Au1 C2 Mn1 O6 (R-3, rhombohedral), at p = 20 GPa by LDA => volumetric strain -16.46 %
titanium orthosilicate (I4₁md, tetragonal), at p = 6 GPa by PBE => volumetric strain -2.481 %
As1 Ge1 N1 Zn1 (P3m1, trigonal), at p = 7.5 GPa by PBE => volumetric strain -7.806 %
F1 P1 W1 (P-6m2, hexagonal), at p = 2 GPa by PBE+D3(BJ) => volumetric strain -3.103 %
Al1 As1 In2 Sb2 (P3m1, trigonal), at p = 6 GPa by PBEsol => volumetric strain -9.209 %
C1 Ge1 Hf1 Sn1 (R3m, rhombohedral), at p = 3 GPa by PBEsol => volumetric strain -3.068 %
Ta3W2Cr3N4 (P4mm), at 2 GPa by PBE => volumetric strain -0.639 %
Fe1 O6 Ru1 Ti2 (R3, rhombohedral), at p = 3 GPa by PBEsol => volumetric strain -1.159 %